TaNi in Cmcm by PET-OMat-S (machine-learned potential) (remark: without LO-TO splitting) -> top optical phonon 271 cm-1